Simulation summary

formula, symmetry, case, method, remark, result
"the aqueous conversion of [Si(C7H5O3)(OH)3] (tetrahedral, singlet, ligand bound by 1 carboxyl O, protonated at phenolic O) to [Si(C7H4O3)(OH)2] (tetrahedral, singlet, ligand bound by 1 carboxyl O and 1 phenolic O)", -, "balanced by liquid water; ligand, in any protonation state: salicylate", ωB97M-V/SMD//B3LYP-D4 with no outer waters, not checked against measurements, standard Gibbs energy change at 25 °C 9.0 kJ/mol
unsupported ultrathin film of rutile-phase GeO2 (P42/mnm) consisting of 16 cation planes parallel to (001), -, bare, PBEsol on r²SCAN+rVV10 geometries, not checked against measurements, surface energy (mean of both faces) 2.2 J/m2; energy relative to the bulk rutile (P42/mnm) phase 326.8 meV per cation; magnitude of the difference between its faces' vacuum levels 0.00 eV
amorphous InGaZnO4 of low density (5.24 g/cm³), -, "O atom (bonded to 2 Ga and 1 Zn; 3.37 Å from the defect) at interstitial H (charge -1; as H on metal; nearest metals Zn at 1.7 Å, Zn at 1.8 Å, In at 3.1 Å, In at 3.4 Å and Zn at 3.7 Å)", HSE06 on r²SCAN geometries, such values missed their lab check; a learned potential made the glass; the structure isn't a minimum in HSE06; usually not the lowest form at this charge; includes a lasting rearrangement of the glass, quadrupole coupling C_Q of ¹⁷O 5.52 MHz
non-crystalline In–Ga–Zn oxide with [In]:[Ga]:[Zn] = 1:1:2, -, "O atom (neighbours Ga at 1.83 Å (which has 4 O), Ga at 1.84 Å (4 O), In at 2.21 Å (6 O)), defect-free, quenched sample 1", r²SCAN ΔSCF, not checked against measurements; a learned potential made the glass, core-level O 1s binding-energy shift (relative to its element's mean in the defect-free film) 0.46 eV
the reaction Ru(CO)* → Ru* + CO* on Ru/Si-terminated CsCl-type RuSi(110), -, -, rev-vdW-DF2, -, Ru-C distance in the transition state (breaking bond) 2.37 Å; magnitude of the transition state's imaginary frequency (rigid slab) 135 cm-1; net Bader charge on the adsorbate in the transition state -0.90 e; zero-point correction to the forward barrier -0.03 eV
pre-reaction complex of the gas-phase oxidative addition Pt(CH3)2 + N2H4 → Pt(CH3)2(NH2)2, -, singlet, ωB97M-V//ωB97X-D3(BJ), not checked against measurements, enthalpy at 298 K relative to the separated reactants -102.0 kJ/mol
metathesis reaction WCl5 + SiH(CH3)3 → WHCl4 + SiCl(CH3)3 in the gas phase, -, -, transition-state theory with Eckart tunneling on ωB97M-V//ωB97X-D3(BJ), not checked against measurements; strong spin-orbit coupling is left out, "log10 of the reaction probability per collision (100 °C, high-pressure limit) -8.5; log10 of the reaction probability per collision (200 °C, high-pressure limit) -7.9; log10 of the reaction probability per collision (300 °C, high-pressure limit) -7.5; log10 of the reaction probability per collision (400 °C, high-pressure limit) -7.1"
gaseous Ni(PF3)4⁺, -, "doublet, cation of: tetrakis(trifluorophosphine)nickel", ωB97X-D3(BJ), -, shortest Ni-P distance (center to ligand) 2.236 Å; longest Ni-P distance (center to ligand) 2.246 Å; smallest P-Ni-P angle 98 degrees; largest P-Ni-P angle 119 degrees
indium vacancy in free-standing single-layer InSe, -, -, rev-vdW-DF2, one charge is never the lowest in HSE06 (negative U); such values missed their lab check, transition level above valence band (+1/0) 0.35 eV; transition level below conduction band (+1/0) 1.11 eV; transition level relative to the vacuum level (+1/0) -5.80 eV; transition level above valence band (0/-1) 0.62 eV; transition level below conduction band (0/-1) 0.84 eV; transition level relative to the vacuum level (0/-1) -5.54 eV
polar orthorhombic (Pca21) HfO2 with Al on 3.12% of the cation sites and F on 1.56% of the anion sites, -, "stress-free, one quasi-random Hf31AlO63F cell", PBEsol, not checked against measurements, lattice constant a 5.232 Å; lattice constant b 5.007 Å; lattice constant c 5.039 Å
AlHCl⁻ + F dissociation channel of electron attachment to an isolated AlHFCl molecule, -, -, PBE0-D3(BJ)//ωB97X-D3(BJ), not checked against measurements, thermochemical threshold energy at 0 K 4.96 eV
a-Al2O3 slab with 7.2 surface OH per nm², -, "reaction Mo(CO)6 → Mo(CO)5* + CO at a full inhibitor layer of butylamine (bound by BuNH2 + OH* → C4H10N* + H2O; 3.6 per nm²), 1.11 nm² cell", optB88-vdW//r²SCAN+rVV10, not checked against measurements; an unconfirmed saddle; one patch of a glass that a learned potential made; the slab has a lower form, transition-state energy (relative to the separated reactants) 0.61 eV; activation barrier (from the adsorbed state) 1.27 eV
N vacancy near the heterointerface of Al0.25Ga0.75N grown pseudomorphically on GaN(0001), -, "1.0 Å into the Al0.25Ga0.75N from interface 1, the Ga face, (0001), of GaN against Al0.25Ga0.75N, at a site bonded to 4 Ga", TASK, one site in one model; shallow levels aren't counted, stable charge with the Fermi level at the VBM of GaN 1 e; stable charge with the Fermi level at the CBM of GaN -1 e
Co, Fm-3m, substitutional Pd (Pd_Co), RPBE, this method missed its lab check, isotropic principal value of the elastic dipole (positive if it expands the crystal) 6.1 eV
β-Si3N4, -, "Ge-on-Si substitution (Ge_Si), net spin 0 μB at charge 0 and 1 μB at charge -1", HISS, one charge is never the lowest (negative U); from an extrapolated curve; such values missed their lab check, "relaxation energy (charge -1, from the geometry of charge 0) 1.50 eV; Huang Rhys factor (charge -1, from the geometry of charge 0) 31"
gas-phase reaction BMe2(SMe) → BMe2 + SMe, -, -, ωB97M(2)//PBE0-D3(BJ), not checked against measurements, bond dissociation enthalpy at 298 K 449.2 kJ/mol
AuLi2Sb, F-43m, r2SCAN structure, r²SCAN + Boltzmann transport with a constant relaxation time, this method missed its lab check on Hall coefficients for a constant mean free path; the lattice has imaginary phonons at 295 K in one or more functionals, ordinary weak-field Hall coefficient at 295 K (negative if electron-like) -7.92 ×10⁻¹⁰ m³/C
the gas-phase dissociative ionization e⁻ + MnO(OH)2 → MnO(OH)⁺ + OH + 2 e⁻, -, -, r²SCAN-D4//ωB97X-D3(BJ), not checked against measurements, thermochemical threshold energy at 0 K 12.71 eV
CH3CCH adsorbed on Al-terminated θ-CuAl2(001), -, -, rev-vdW-DF2, this method missed its lab check, adsorption energy (negative if bound) -2.21 eV; formation energy (against CH4(g) and H2(g)) 2.62 eV
substitutional nitrogen impurity (N_O) in an amorphous oxide of In and Zn in the atomic ratio 1:2, -, "at an O site originally bonded to Zn at 2.00 Å, In at 2.08 Å, Zn at 2.09 Å, In at 2.09 Å", r2SCAN, "a learned potential made the glass; not checked against measurements, and a related check on crystals missed; the RPA puts such levels lower in energy; one site in one model; may include the glass's own relaxation", transition level below conduction band (+1/-1) 0.18 eV
a-SiBCN containing 8 at.% H (Si28B24N54C8H10 cell), -, "reaction Si-N + H2 → Si-H + H-N of one molecule with one Si-N bond, at one 1.75 Å bond picked as typical, with the attacked Si bonded to 4 N, and the leaving N to 1 B and 2 Si at angles of 109° and 129° to the bond", r²SCAN+rVV10, the glass is a bond-switching model; this glass's gap and easiest reactions may be those of defects; the attacked bond doesn't fully break, zero-point correction to the transition-state energy (relative to the free gas and the empty glass) 0.18 eV
"AlMe2Cl adsorbed on GaN(0001), with three F for every four top Ga atoms", -, "coverage 0.95 per nm², intact", r²SCAN+rVV10, "the slab has an unscreened polarization field; at best metastable, as a reacted form is lower in r2SCAN+rVV10; a bond of the surface opens", deformation energy of the surface 2.28 eV; deformation energy of the adsorbate 2.70 eV; interaction energy of the deformed adsorbate and surface -8.25 eV; nonlocal dispersion term of the adsorption energy -0.41 eV
Ge dangling bond (backed by two Si and one Ge) with added F near the interface of SiO2 on relaxed Si0.25Ge0.75(001), -, 1.4 Å into the Si0.25Ge0.75 from interface 1, HISS, "one site in one model; the site was built around H, so may be tight; a lower structure may be missing; not checked against measurements", "passivation reaction energy (negative if exothermic) exchanging atoms with F2 molecules (Fermi level at mid-gap of Si0.25Ge0.75) -4.02 eV; passivation reaction energy (negative if exothermic) from HF, releasing 1/2 H2 (Fermi level at mid-gap of Si0.25Ge0.75) -0.98 eV"
"Cu2O(100) with a bridging OH density of 5.6 nm⁻², as a model of the native oxide on Cu", -, "reaction O-H* + AlMe3 → O-AlMe2* + CH4 (AlMe3 = trimethylaluminium), 1.43 nm² cell, gas at 10 Pa", transition-state theory on optB88-vdW//r²SCAN+rVV10, r2SCAN+rVV10 missed its lab check on sticking probabilities, "log10 of the net rate per site in s⁻¹, ignoring competing reactions (150 °C) 4.5; log10 of the net rate per site in s⁻¹, ignoring competing reactions (250 °C) 4.4; log10 of the net rate per site in s⁻¹, ignoring competing reactions (350 °C) 4.4; log10 of the net rate per site in s⁻¹, ignoring competing reactions (450 °C) 4.3"
non-crystalline In–Ga–Zn oxide with [In]:[Ga]:[Zn] = 4:1:1, -, "O atom (of a hydroxyl; neighbours Ga at 1.96 Å (which has 4 O), In at 2.28 Å (5 O), In at 2.35 Å (5 O); H at 0.972 Å; 0.97 Å from the defect) at interstitial H (charge +1; as a hydroxyl; nearest metals Ga at 2.4 Å, In at 2.7 Å, In at 2.7 Å, Ga at 2.9 Å and Ga at 3.1 Å)", r²SCAN with a full core hole, such values missed their lab check; a learned potential made the glass, shift of the onset of the O K-edge absorption (relative to the same atom without the defect) 2.14 eV; shift of the centroid of the O K-edge absorption (relative to the same atom without the defect) 0.83 eV
the reaction SiH3OCH(CH3)2* → SiH2OCH(CH3)2* + H* on Si-terminated C49-TiSi2(021) (axes a < c < b), -, -, harmonic transition-state theory on RPBE//rev-vdW-DF2, "the barrier may be too low, as DFT didn't follow the whole path", "log10 of the backward rate constant in s⁻¹ (300 °C, per site at unit coverages) 3.7; log10 of the reaction probability per collision from the gas (300 °C) -9.3"
single Ru adatom on W(110) with Pd in a quarter of its top layer, -, -, PBEsol, the same calculation in r2SCAN+rVV10 missed its lab check on metal adatoms; the added element's arrangement is assumed, adsorption energy from the free atom (negative if bound) -7.487 eV
"thermal atomic layer deposition of RhSi from RhF6 and then SiH2Cl2 on the silicon-terminated RhSi(011) surface (MnP structure, b < a < c)", -, "doses: 10 Pa for 2 s then 100 Pa for 10 s, with 5 s purges", a mean-field microkinetic model on RPBE//rev-vdW-DF2 (worse than guessing on published processes), "this model missed its lab check; some by-products' volatility is assumed; saturation is unsure, as dense layers rebuild the surface; no growth of RhSi; that may be false, as this functional puts deposition too far uphill", net Rh growth per cycle (300 °C) 0.00 atoms/nm²; net Si growth per cycle (300 °C) 0.00 atoms/nm²
slab of Si0.5Ge0.5(100)-(2×1) with one H at each end of every surface dimer, -, "recoil ejection of GeH from the surface, kick 25° from the outward normal at a random open azimuth to the group GeH as a whole, which has 2 Ge-Ge and 1 Ge-Si bonds to the surface and whose Ge lies 1.45 Å below the highest atom, 1.22 nm² cell at 0 K, one trajectory after a recoil of 8.49 eV", r²SCAN molecular dynamics, -, kinetic energy of the GeH along the normal (at 156.62 fs) 0.65 eV; kinetic energy of the GeH along the normal (at 196.4 fs) 0.54 eV
gaseous BiH2⁻, -, "singlet, anion of: bismuth dihydride", ωB97X-D3(BJ), -, Bi-H distance (center to ligand) 1.802 Å; H-Bi-H angle 90 degrees
bare bixbyite Y2O3(111), -, "reaction Y* + AlCl3(g) → [1 Al in Y's place]* + YCl3(g) at a top Y atom (originally bonded to 5 O), 1.94 nm² cell", rev-vdW-DF2//r²SCAN+rVV10, not checked against measurements, reaction energy of the conversion 0.64 eV
SiI2N(C(CH3)(NCH3))(CH3) on Co/Si-terminated CoSi2(110), -, -, optB88-vdW//rev-vdW-DF2, "the same calculation in rev-vdW-DF2 missed its lab check; some starts fell apart, so it may be short-lived", "formation energy (against CH4(g), NH3(g), SiH4(g), HI(g) and H2(g)) -0.07 eV"